Computed values

compound, space group, case, functional, result
La5 O12 Sn2, "C2/m, #12", "(100) surface plane, 2 O termination above 2 O and 2 La and, on the other side, LaSn2O4 termination above 2 O", DFT (r2SCAN), surface energy γ̄ (mean of top and bottom surfaces) 0.99 J m⁻²; azimuthally averaged mean surface stress (tensile > 0) 1.1 N/m
Ag2SeO3, P21/c, "Cl on O's site, site 4e at 0.27 0.53 0.31", r2SCAN with HSE06 band edges, zero-phonon line (ZPL) for hole capture at q = 0 1.69 eV; Franck–Condon shift for hole capture at charge 0 0.82 eV; average phonon energy ⟨ħω⟩ for hole trapping at a defect of charge 0 23 meV; classical hole capture barrier (q = 0) 0.23 eV; peak emission energy Eem for hole capture at charge 0 (if radiative) 0.87 eV; emission linewidth at 300 K for hole capture by the 0 charge state 0.50 eV
Co1 Ge1 Te1, "Pbca, #61", "substitutional fluorine impurity at the tellurium site (F_Te), defect formation energy minimized over growth conditions", r2SCAN with HSE06 band edges, defect formation energy E^f for a mid-gap Fermi level 2.25 eV
As4 Cd1 Ge2 Mg1, "I-4, #82", "(001) surface plane, half a plane of As termination above MgGe, from the bulk band edges", r2SCAN+rVV10, electron affinity (EA) 4.48 eV